Calculated properties

1. MFM capacitor at V = 0 (film: Pca21 Hf$_{0.5}$Zr$_{0.5}$O$_2$ (001), both electrodes: TiN (111) with Ti termination), 8 cation planes thick, ordered alloy, rock-salt TiN strained to fit the film, abrupt single-domain model, polarization counted from cubic fluorite, with 1 O removed for each outermost cation at its top interface, polarized away from the top interface, at the interface that the polarization points toward: r2SCAN+rVV10 (remark: not checked against measurements; the film became distorted at an interface; the film reconstructed here) areal density of contacts between zirconium in the film and titanium in the electrode 13.9 per nm², min. contact length (film Zr to electrode Ti) 2.89 Å, average Zr(film)–Ti(electrode) contact distance 3.37 Å